3C-CSi in F-43m, substitutional lead on the carbon site, defect charge +3, spin magnetic moment 3 μB
functional: hybrid DFT (HSE06)
remark: its small supercell probably lowers the symmetry; from a small supercell, whose images affect the defect strongly
on-site force constant of Pb (in any direction): 17.2 eV/Å²